First-principles data

α-cristobalite SiO2(101) with a single-silanol density of 4.9 nm⁻², reaction Ga-O-H* + ZrCl4 → Ga-O-ZrCl3* + HCl (next cycle's ligand exchange; following O-H* + GaMe3 → O-GaMe2* + CH4 and then O-GaMe2* + H2O → O-GaMe(OH)* + CH4 and then O-GaMe(OH)* + H2O → O-Ga(OH)2* + CH4; the grafted Ga is bonded to one O and one OH of the surface), cell area 1.63 nm² by transition-state theory on r²SCAN+rVV10 (remark: this method missed its lab check on barriers; the products lie above the transition state; the starting surface has a lower form) -> log10(k_f/s⁻¹) at 100 °C starting from the adsorbed pre-reaction complex 0.6, log10(k_f/s⁻¹) at 200 °C starting from the adsorbed pre-reaction complex 3.3, log10(k_f/s⁻¹) at 300 °C starting from the adsorbed pre-reaction complex 5.0, log10(k_f/s⁻¹) at 400 °C starting from the adsorbed pre-reaction complex 6.2